DFT results

PBEsol run on SrCu2O3 (Cmmm), at 3 GPa finished: density of electronic states g(E) within roughly 0.2 eV on either side of the Fermi level = 0.305 states/eV per atom
PBEsol run on Fe₂CoPd (P6̄m2, hexagonal) finished: density of electronic states g(E) within roughly 0.2 eV on either side of the Fermi level = 1.155 states/eV per atom, mean carrier speed at the Fermi energy = 2.429 10⁵ m/s, electron spin polarization in an energy window around E_F = -66.61 %, largest on-site spin moment = 2.607 μ_B
LDA run on WP (P6₃mc, hexagonal) finished: density of electronic states g(E) within roughly 0.2 eV on either side of the Fermi level = 0.648 states/eV per atom, mean carrier speed at the Fermi energy = 4.482 10⁵ m/s
PBE run on MnRhNiSn (F4̄3m, cubic) finished: density of electronic states g(E) within roughly 0.2 eV on either side of the Fermi level = 0.735 states/eV per atom, mean carrier speed at the Fermi energy = 4.092 10⁵ m/s, electron spin polarization in an energy window around E_F = -32.14 %, largest on-site spin moment = 3.609 μ_B
PBEsol run on B2 PtAl (Pm3̄m, cubic) finished: density of electronic states g(E) within roughly 0.2 eV on either side of the Fermi level = 0.335 states/eV per atom, mean carrier speed at the Fermi energy = 9.368 10⁵ m/s, energy relative to the P213 phase = 112.3 meV atom⁻¹
PW91 run on CuZr (Cm, monoclinic) finished: density of electronic states g(E) within roughly 0.2 eV on either side of the Fermi level = 1.023 states/eV per atom
PBE+D3(BJ) run on ScVSe₂Te₂ (P6̄m2, hexagonal), under biaxial strain of +2% in the (0001) plane finished: density of electronic states g(E) within roughly 0.2 eV on either side of the Fermi level = 0.579 states/eV per atom, electron spin polarization in an energy window around E_F = -23.49 %, largest on-site spin moment = 0.925 μ_B, E_strain = 5.313 meV atom⁻¹, half-trace of the in-plane stress tensor (compression negative) = 1.864 GPa
r2SCAN run on FeNbSe₄ (P2/m, monoclinic) finished: density of electronic states g(E) within roughly 0.2 eV on either side of the Fermi level = 0.549 states/eV per atom, electron spin polarization in an energy window around E_F = 8.76 %, largest on-site spin moment = 2.314 μ_B
rSCAN run on RbGaCuAs₂ (P4̄m2, tetragonal), at 8 GPa (remark: doubtful) finished: density of electronic states g(E) within roughly 0.2 eV on either side of the Fermi level = 0.183 states/eV per atom
PBE run on La₂Au₄AgPb (R3̄m, rhombohedral), -3% biaxial strain parallel to (101̄0), zero out-of-plane strain finished: density of electronic states g(E) within roughly 0.2 eV on either side of the Fermi level = 0.384 states/eV per atom, E_strain = 23.71 meV atom⁻¹, half-trace of the in-plane stress tensor (compression negative) = -5.703 GPa
LDA run on Ag2H2PCl (Amm2) finished: density of electronic states g(E) within roughly 0.2 eV on either side of the Fermi level = 0.079 states/eV per atom
PBEsol run on Na₂PdGeO₄ (P3̄m1, trigonal) finished: density of electronic states g(E) within roughly 0.2 eV on either side of the Fermi level = 0.552 states/eV per atom
r²SCAN+D3(BJ) run on WC-type MoN finished: density of electronic states g(E) within roughly 0.2 eV on either side of the Fermi level = 0.526 states/eV per atom, mean carrier speed at the Fermi energy = 6.506 10⁵ m/s, energy relative to the P63mc phase = 107.4 meV atom⁻¹
PBEsol run on NbSiC2 (P3m1) finished: density of electronic states g(E) within roughly 0.2 eV on either side of the Fermi level = 0.242 states/eV per atom
SCAN run on InVP₂Br₂ (P6̄m2, hexagonal) finished: density of electronic states g(E) within roughly 0.2 eV on either side of the Fermi level = 0.537 states/eV per atom
LDA run on ZrNiSi₂ (Pmn2₁, orthorhombic) finished: density of electronic states g(E) within roughly 0.2 eV on either side of the Fermi level = 0.296 states/eV per atom
PBE run on ordered Hf₀.₆Ti₀.₄N (R3̄m, rhombohedral), -1% uniaxial strain parallel to [112̄0] finished: density of electronic states g(E) within roughly 0.2 eV on either side of the Fermi level = 0.394 states/eV per atom, E_strain = 1.296 meV atom⁻¹, uniaxial stress (+ tensile, − compressive) = -3.868 GPa
LDA run on W (Im-3m) finished: density of electronic states g(E) within roughly 0.2 eV on either side of the Fermi level = 0.455 states/eV per atom, mean carrier speed at the Fermi energy = 8.516 10⁵ m/s, G_H = 156.7 GPa, polycrystalline Young's modulus (Hill) = 408.3 GPa, elastic tensor component C11 = 578.9 GPa, elastic tensor component C12 = 228.6 GPa [experimental value: shear modulus = 153 GPa (bcc), Young's modulus = 400 GPa (bcc), C11 = 501 GPa (cubic, single crystal, 293 K), C12 = 204.4 GPa (bcc, 298 K)]
LDA run on Co₃Cu₃Ni₂ (Pmm2, orthorhombic), cell parameters taken from Co₃Pd₃Ni₂ finished: density of electronic states g(E) within roughly 0.2 eV on either side of the Fermi level = 1.349 states/eV per atom, electron spin polarization in an energy window around E_F = -70.69 %, largest on-site spin moment = 1.656 μ_B
PBEsol run on Ni6GaSn (P-6m2), +2.4% biaxial strain in the (0001) plane (remark: doubtful) finished: density of electronic states g(E) within roughly 0.2 eV on either side of the Fermi level = 0.800 states/eV per atom
LDA run on fluorite-type CoSi2 (Fm-3m), at 3 GPa finished: density of electronic states g(E) within roughly 0.2 eV on either side of the Fermi level = 0.344 states/eV per atom, mean carrier speed at the Fermi energy = 7.505 10⁵ m/s
PBE run on full-Heusler Ni₂MnSn finished: density of electronic states g(E) within roughly 0.2 eV on either side of the Fermi level = 0.653 states/eV per atom, mean carrier speed at the Fermi energy = 4.518 10⁵ m/s, electron spin polarization in an energy window around E_F = -26.68 %, largest on-site spin moment = 3.586 μ_B
PBEsol run on Au₂In₃Sb (R3m, rhombohedral), +2% biaxial strain parallel to (0001), zero out-of-plane strain finished: density of electronic states g(E) within roughly 0.2 eV on either side of the Fermi level = 0.384 states/eV per atom, half-trace of the in-plane stress tensor (compression negative) = 2.882 GPa
PBEsol run on Ni₆GaSi₂ (P6̄2m, hexagonal) finished: density of electronic states g(E) within roughly 0.2 eV on either side of the Fermi level = 0.562 states/eV per atom